gallium(III) nitride (GaN), N vacancy, q = +3, without phonon-carrier scattering, orientational average
functional: HSE06 (partly with r2SCAN force constants) + T-matrix and Boltzmann transport
remark: the same calculation in r2SCAN missed its lab check on dopants that give free carriers; the defect's scattering is probably a little low; a lower structure may have been missed; this charge state may not be the stable one
threshold defect concentration (lowering the lattice thermal conductivity at 300 K by 10%): 4.2e+18 cm⁻³
threshold defect concentration (lowering the lattice thermal conductivity at 300 K by 50%): 5.9e+19 cm⁻³

alpha-aluminium oxide (space group #167), Zr incorporated on the Al sublattice (ZrAl), q = +1, without phonon-carrier scattering, orientational average
functional: PBEsol (partly with r2SCAN force constants) + T-matrix and Boltzmann transport
remark: the same calculation in r2SCAN missed its lab check on dopants that give free carriers; the defect's scattering is probably a little low
threshold defect concentration (lowering the lattice thermal conductivity at 300 K by 10%): 2.2e+19 cm⁻³
threshold defect concentration (lowering the lattice thermal conductivity at 300 K by 50%): 4.3e+20 cm⁻³

wurtzite AlN (space group P63mc), interstitial O, charge -2, no free-carrier scattering, averaged over directions
functional: r2SCAN + T-matrix and Boltzmann transport
remark: this method missed its lab check on dopants that give free carriers; the defect's scattering is probably a little low
threshold defect concentration (lowering the lattice thermal conductivity at 300 K by 10%): 2.9e+18 cm⁻³
threshold defect concentration (lowering the lattice thermal conductivity at 300 K by 50%): 4.1e+19 cm⁻³

monoclinic gallia, Si incorporated on the Ga sublattice (SiGa), tetrahedral Ga site, +1 charge state, free-carrier scattering neglected, directionally averaged
functional: HSE06 (partly with r2SCAN force constants) + T-matrix and Boltzmann transport
remark: the same calculation in r2SCAN missed its lab check on dopants that give free carriers; the defect's scattering is probably a little low
threshold defect concentration (lowering the lattice thermal conductivity at 300 K by 10%): 9.3e+19 cm⁻³

diamond-cubic Ge (space group Fd-3m), Sn on Ge's site, neutral
functional: HSE06 (partly with r2SCAN force constants) + T-matrix and Boltzmann transport
remark: the same calculation in r2SCAN missed its lab check
threshold defect concentration (lowering the lattice thermal conductivity at 300 K by 10%): 3.5e+19 cm⁻³
threshold defect concentration (lowering the lattice thermal conductivity at 300 K by 50%): 9.2e+20 cm⁻³

diamond (carbon), substitutional F (FC), q = +2, S = 1/2, no scattering by free electrons or holes
functional: r2SCAN + T-matrix and Boltzmann transport
remark: this method missed its lab check on dopants that give free carriers; leaves out scattering by the defect's spin or reorientation
threshold defect concentration (lowering the lattice thermal conductivity at 300 K by 10%): 1.7e+18 cm⁻³
threshold defect concentration (lowering the lattice thermal conductivity at 300 K by 50%): 2.4e+19 cm⁻³

beta-Si3N4 (space group P63/m), C on Si's site, charge -2, C relaxed off the site, no free-carrier scattering, averaged over directions
functional: HSE06 (partly with r2SCAN force constants) + T-matrix and Boltzmann transport
remark: the same calculation in r2SCAN missed its lab check on dopants that give free carriers; the defect's scattering is probably a little low; this method makes the pure crystal's conductivity far too high; a defect's relative effect may be much too large
threshold defect concentration (lowering the lattice thermal conductivity at 300 K by 10%): 8.7e+18 cm⁻³
threshold defect concentration (lowering the lattice thermal conductivity at 300 K by 50%): 1.4e+20 cm⁻³

rhombohedral IGZO (ZnInGaO<sub>4</sub>) (space group #160), Pt incorporated on the In sublattice (PtIn), ordered cell, q = +1, no phonon-electron scattering, isotropic average
functional: r2SCAN + T-matrix and Boltzmann transport
remark: this method missed its lab check on dopants that give free carriers; the defect's scattering is probably a little low; the real, disordered material conducts heat much less well
threshold defect concentration (lowering the lattice thermal conductivity at 300 K by 10%): 1.2e+20 cm⁻³

zinc-blende GeSi (space group F-43m), B on Ge's site, ordered model, charge -1, no free-carrier scattering
functional: HSE06 (partly with r2SCAN force constants) + T-matrix and Boltzmann transport
remark: the same calculation in r2SCAN missed its lab check on dopants that give free carriers; the real, disordered material conducts heat much less well
threshold defect concentration (lowering the lattice thermal conductivity at 300 K by 10%): 1.2e+19 cm⁻³
threshold defect concentration (lowering the lattice thermal conductivity at 300 K by 50%): 1.7e+20 cm⁻³

zinc-blende carborundum, Fe incorporated on the Si sublattice (FeSi), defect charge -1, spin moment 5 μ<sub>B</sub>, phonon-electron scattering not included
functional: HSE06 (partly with r2SCAN force constants) + T-matrix and Boltzmann transport
remark: the same calculation in r2SCAN missed its lab check on dopants that give free carriers; the defect's scattering is probably a little low; leaves out scattering by the defect's spin or reorientation; may not be converged in the phonon mesh
threshold defect concentration (lowering the lattice thermal conductivity at 300 K by 10%): 4.6e+18 cm⁻³
threshold defect concentration (lowering the lattice thermal conductivity at 300 K by 50%): 1e+20 cm⁻³

cubic boron nitride, Na incorporated on the B sublattice (NaB), q = -2, without phonon-carrier scattering
functional: HSE06 (partly with r2SCAN force constants) + T-matrix and Boltzmann transport
remark: the same calculation in r2SCAN missed its lab check on dopants that give free carriers; the defect's scattering is probably a little low
threshold defect concentration (lowering the lattice thermal conductivity at 300 K by 10%): 3.1e+18 cm⁻³
threshold defect concentration (lowering the lattice thermal conductivity at 300 K by 50%): 5.8e+19 cm⁻³

gallium(III) arsenide (GaAs), Li incorporated on the Ga sublattice (LiGa), q = -2, without phonon-carrier scattering
functional: r2SCAN + T-matrix and Boltzmann transport
remark: this method missed its lab check on dopants that give free carriers; the defect's scattering is probably a little low; the change in the bonds probably reaches beyond the atoms calculated
threshold defect concentration (lowering the lattice thermal conductivity at 300 K by 10%): 1.1e+19 cm⁻³
threshold defect concentration (lowering the lattice thermal conductivity at 300 K by 50%): 1.4e+20 cm⁻³

zinc-blende aluminium phosphide (space group #216), As incorporated on the Al sublattice (AsAl), uncharged
functional: HSE06 (partly with r2SCAN force constants) + T-matrix and Boltzmann transport
remark: the same calculation in r2SCAN missed its lab check; from a small supercell, whose images affect the defect strongly
threshold defect concentration (lowering the lattice thermal conductivity at 300 K by 10%): 1.9e+18 cm⁻³
threshold defect concentration (lowering the lattice thermal conductivity at 300 K by 50%): 3.9e+19 cm⁻³

rutile GeO2 (space group P42/mnm), Hf on Ge's site, neutral, averaged over directions
functional: PBEsol (partly with r2SCAN force constants) + T-matrix and Boltzmann transport
remark: the same calculation in r2SCAN missed its lab check
threshold defect concentration (lowering the lattice thermal conductivity at 300 K by 10%): 2.3e+19 cm⁻³
threshold defect concentration (lowering the lattice thermal conductivity at 300 K by 50%): 3.7e+20 cm⁻³

aluminium antimonide (AlSb), Ga incorporated on the Al sublattice (GaAl), uncharged
functional: HSE06 (partly with r2SCAN force constants) + T-matrix and Boltzmann transport
remark: the same calculation in r2SCAN missed its lab check
threshold defect concentration (lowering the lattice thermal conductivity at 300 K by 10%): 2.4e+19 cm⁻³
threshold defect concentration (lowering the lattice thermal conductivity at 300 K by 50%): 3.5e+20 cm⁻³

zinc(II) oxide (ZnO), Bi incorporated on the Zn sublattice (BiZn), q = +1, without phonon-carrier scattering, orientational average
functional: PBEsol (partly with r2SCAN force constants) + T-matrix and Boltzmann transport
remark: the same calculation in r2SCAN missed its lab check on dopants that give free carriers; the defect's scattering is probably a little low
threshold defect concentration (lowering the lattice thermal conductivity at 300 K by 10%): 4.1e+18 cm⁻³
threshold defect concentration (lowering the lattice thermal conductivity at 300 K by 50%): 9.9e+19 cm⁻³

diamond cubic Si (space group Fd-3m), S on Si's site, charge +1, 1 unpaired electron, no free-carrier scattering
functional: HSE06 (partly with r2SCAN force constants) + T-matrix and Boltzmann transport
remark: the same calculation in r2SCAN missed its lab check on dopants that give free carriers; leaves out scattering by the defect's spin or reorientation; from a small supercell, whose images affect the defect strongly
threshold defect concentration (lowering the lattice thermal conductivity at 300 K by 10%): 2.2e+18 cm⁻³
threshold defect concentration (lowering the lattice thermal conductivity at 300 K by 50%): 4.6e+19 cm⁻³

zinc-blende InP (space group F-43m), H on P's site, charge +2, H relaxed off the site, no free-carrier scattering
functional: PBEsol (partly with r2SCAN force constants) + T-matrix and Boltzmann transport
remark: the same calculation in r2SCAN missed its lab check on dopants that give free carriers; the defect's scattering is probably a little low
threshold defect concentration (lowering the lattice thermal conductivity at 300 K by 10%): 4.9e+17 cm⁻³
threshold defect concentration (lowering the lattice thermal conductivity at 300 K by 50%): 1.3e+19 cm⁻³

MgO (space group Fm-3m), Pt on Mg's site, charge +2, no free-carrier scattering
functional: r2SCAN + T-matrix and Boltzmann transport
remark: this method missed its lab check on dopants that give free carriers; the defect's scattering is probably a little low
threshold defect concentration (lowering the lattice thermal conductivity at 300 K by 10%): 1.6e+19 cm⁻³
threshold defect concentration (lowering the lattice thermal conductivity at 300 K by 50%): 2.3e+20 cm⁻³

c-boron monoarsenide, C incorporated on the B sublattice (CB), q = +1, without phonon-carrier scattering
functional: HSE06 (partly with r2SCAN force constants) + T-matrix and Boltzmann transport
remark: the same calculation in r2SCAN missed its lab check on dopants that give free carriers
threshold defect concentration (lowering the lattice thermal conductivity at 300 K by 10%): 7.9e+18 cm⁻³
threshold defect concentration (lowering the lattice thermal conductivity at 300 K by 50%): 8.5e+19 cm⁻³

rutile stannic oxide (space group #136), Al incorporated on the Sn sublattice (AlSn), q = -1, without phonon-carrier scattering, orientational average
functional: HSE06 (partly with r2SCAN force constants) + T-matrix and Boltzmann transport
remark: the same calculation in r2SCAN missed its lab check on dopants that give free carriers; the defect's scattering is probably a little low
threshold defect concentration (lowering the lattice thermal conductivity at 300 K by 10%): 4.9e+19 cm⁻³
threshold defect concentration (lowering the lattice thermal conductivity at 300 K by 50%): 6.9e+20 cm⁻³

bixbyite indium sesquioxide, B interstitial (B<sub>i</sub>), q = +3, without phonon-carrier scattering
functional: HSE06 (partly with r2SCAN force constants) + T-matrix and Boltzmann transport
remark: the same calculation in r2SCAN missed its lab check on dopants that give free carriers; the defect's scattering is probably a little low
threshold defect concentration (lowering the lattice thermal conductivity at 300 K by 10%): 2.5e+19 cm⁻³
threshold defect concentration (lowering the lattice thermal conductivity at 300 K by 50%): 4.6e+20 cm⁻³

wurtzite beryllia, H incorporated on the O sublattice (HO), q = +1, without phonon-carrier scattering, orientational average
functional: r2SCAN + T-matrix and Boltzmann transport
remark: this method missed its lab check on dopants that give free carriers; the defect's scattering is probably a little low
threshold defect concentration (lowering the lattice thermal conductivity at 300 K by 10%): 1e+19 cm⁻³
threshold defect concentration (lowering the lattice thermal conductivity at 300 K by 50%): 1.2e+20 cm⁻³

aluminium arsenide (AlAs), C incorporated on the Al sublattice (CAl), q = +1, without phonon-carrier scattering
functional: HSE06 (partly with r2SCAN force constants) + T-matrix and Boltzmann transport
remark: the same calculation in r2SCAN missed its lab check on dopants that give free carriers; the defect's scattering is probably a little low
threshold defect concentration (lowering the lattice thermal conductivity at 300 K by 10%): 5.4e+18 cm⁻³
threshold defect concentration (lowering the lattice thermal conductivity at 300 K by 50%): 9.1e+19 cm⁻³

c-boron monophosphide, Si incorporated on the P sublattice (SiP), q = -1, without phonon-carrier scattering
functional: r2SCAN + T-matrix and Boltzmann transport
remark: this method missed its lab check on dopants that give free carriers; the change in the bonds probably reaches beyond the atoms calculated
threshold defect concentration (lowering the lattice thermal conductivity at 300 K by 10%): 1.9e+20 cm⁻³

gallium(III) phosphide (GaP), Cu incorporated on the Ga sublattice (CuGa), q = -2, without phonon-carrier scattering
functional: r2SCAN + T-matrix and Boltzmann transport
remark: this method missed its lab check on dopants that give free carriers; the defect's scattering is probably a little low; the change in the bonds probably reaches beyond the atoms calculated
threshold defect concentration (lowering the lattice thermal conductivity at 300 K by 10%): 4.5e+19 cm⁻³
threshold defect concentration (lowering the lattice thermal conductivity at 300 K by 50%): 6.1e+20 cm⁻³